{"compound": "clean (110) surface of tungsten", "system": "Mo(CO)6 adsorbed on a full inhibitor layer of trichloro(propyl)silane (bound by Si(nPr)Cl3 → SiC3H7* + 3 Cl*; 1.3 per nm²), less one molecule per cell,, supercell area of 1.48 nm²", "method": "rev-vdW-DF2//r²SCAN+rVV10", "remark": "not checked against measurements; the adsorbed molecule has taken so much charge that it has all but reacted", "energy change on adsorption of the intact molecule (negative if bound) [eV]": -4.89}
{"compound": "w-Al0.500Sc0.500N with a 180° domain wall on (11-20)", "system": "armchair domain wall, single random-alloy snapshot (240 sites)", "method": "HSE06 on r²SCAN+rVV10 geometries", "remark": "not checked against measurements", "domain-wall energy [mJ/m²]": 119}
{"compound": "otherwise H-terminated Si(110)", "system": "reaction Si2H5* → SiH* + SiH4(g) (elimination from an adsorbed fragment; the group's SiH3 leaves with one of its own H atoms) at two bonded surface atoms (Si-Si2H5 and Si-H), surface supercell of 1.25 nm²", "method": "ωB97M-V//r²SCAN+rVV10", "remark": "not checked against measurements", "net reaction energy to the desorbed, separated products [eV]": 2.22}
{"compound": "gaseous Nb(O)Me2⁻", "system": "triplet, anion of: dimethyloxoniobium", "method": "PBE0-D3(BJ)//ωB97X-D3(BJ)", "remark": "a ground state's spin is unsure", "ΔE_elec(singlet − triplet) [eV]": 0.17}
{"compound": "orthorhombic BaPd", "space_group": "Cmcm", "system": "setting with a shortest and b longest", "method": "PBEsol + Boltzmann transport with electron-phonon scattering", "remark": "the same calculation in r2SCAN missed its lab check", "a-axis phonon-limited resistivity at 295 K [μΩ·cm]": 43.9, "b-axis phonon-limited resistivity at 295 K [μΩ·cm]": 39.2, "c-axis phonon-limited resistivity at 295 K [μΩ·cm]": 17.7, "phonon-limited ρ (295 K, from direction-averaged σ) [μΩ·cm]": 28.7, "phonon-limited electron mean free path at 295 K, calculated as ρλ divided by the phonon-limited resistivity [nm]": 21.3}
{"compound": "diamond (C)", "system": "substitutional Ge dopant, zero net charge", "method": "PBEsol (partly with r²SCAN force constants) + T-matrix", "remark": "not checked against measurements", "phonon-scattering resonance frequency f_res [THz]": 8.5}
{"compound": "uncovered Ru(0001) compared with a SiOCH surrogate, methylated amorphous SiO2 carrying 2.8 Si-bound CH3 and 1.4 OH per nm²", "system": "initial uptake of tricarbonyl(trimethylenemethane)ruthenium after the inhibitor acetic acid (100 Pa; a layer with a one-molecule gap in each cell wherever it stays, which leaves SiOCH with none), precursor partial pressure 10 Pa", "method": "transition-state theory on r²SCAN+rVV10 (no better than guessing on published processes)", "remark": "this method missed its lab check on sticking probabilities; first steps on ideal surfaces, not a film's selectivity; one patch of a glass that a learned potential made; the limits are for a further step that takes 1 s or no time; the slab may have a lower form; this approach missed its lab check on selectivity; uptake on Ru(0001) is rough; uptake on SiOCH may be too low", "lower bound on the base-10 logarithm of the uptake rate on Ru(0001) relative to SiOCH at 250 °C": -9.7, "lower bound on the base-10 logarithm of the uptake rate on Ru(0001) relative to SiOCH at 350 °C": -8.3, "upper estimate of log10 of the uptake rate on Ru(0001) relative to SiOCH at 250 °C": -8.3, "upper estimate of log10 of the uptake rate on Ru(0001) relative to SiOCH at 350 °C": -5.0}
{"compound": "O vacancy near the interface of amorphous Al2O3 on cubic bixbyite In2O3(001)", "system": "7.3 Å into the bixbyite In2O3 from interface 1, at a site bonded to 4 In, Fermi level at the VBM of bixbyite In2O3, against O2 molecules", "method": "r2SCAN", "remark": "one site in one model; not checked against measurements", "formation energy, charge state +1 [eV]": 2.26, "formation energy, charge state 0 [eV]": 4.20}